Calculated properties

| Formula | Space group | System | Functional | Result |
|---|---|---|---|---|
| TaPd6Zn | P4/mmm | - | WC | density of electronic states g(E) within roughly 0.2 eV on either side of the Fermi level 0.460 states/eV per atom |
| Ru3WTaTi | P3m1 | - | GGA-PBEsol | density of electronic states g(E) within roughly 0.2 eV on either side of the Fermi level 1.215 states/eV per atom; Drude plasma energy ħω_p averaged over directions 3.701 eV; in-plane Drude plasma frequency 3.521 eV; c-axis unscreened plasma energy 4.038 eV; directionally averaged resistivity–mean free path product 9.719 10⁻¹⁶ Ω m²; ρ0λ within the basal plane 10.61 10⁻¹⁶ Ω m² |
| Pd2ZrYSb2 | P-3m1 | - | PBEsol+SOC | density of electronic states g(E) within roughly 0.2 eV on either side of the Fermi level 0.624 states/eV per atom |
| Ti3Pt4 | I4/mmm | -1.6% uniaxial strain along [100] | GGA-PBEsol | density of electronic states g(E) within roughly 0.2 eV on either side of the Fermi level 0.804 states/eV per atom; E_strained − E_unstrained 0.655 meV/atom; uniaxial stress (+ tensile, − compressive) -0.771 GPa |